phosphorus at the Σ19 (116)[1-10] symmetric tilt boundary of body-centered cubic Mo, Γ = 1/0.61 atoms/nm² / RPBE (remark: the same calculation in r2SCAN missed its lab check) / minimum segregation energy over all sites, relative to a substitutional site in bulk Mo (negative if bound) -2.32 eV
an O vacancy with 2 N in place of 2 O beside it near the interface of amorphous Al2O3 on amorphous InGa3Zn2O8, 0.7 Å into the amorphous Al2O3 from interface 1 / HSE06 (remark: one site in one model; a metastable level; the glass itself may hold the carrier; includes a wider rearrangement of the stack; this method missed its lab check) / (+2/+1) charge transition level above the a-InGa3Zn2O8 VBM 2.36 eV / (+1/0) charge transition level above the a-InGa3Zn2O8 VBM 2.00 eV